CaS₂ in Immm, no. 71 was studied in MACE-MPA-0 (machine-learned potential), where its shear modulus (VRH average) equals 16.51 GPa, its Hill-averaged Young's modulus equals 44.22 GPa, its Voigt-Reuss-Hill Poisson ratio ν_VRH equals 0.339, its longitudinal wave velocity of the polycrystalline aggregate equals 5.282 km/s, its S-wave velocity of the polycrystalline material equals 2.606 km/s and its Debye temperature (elastic) equals 303.2 K.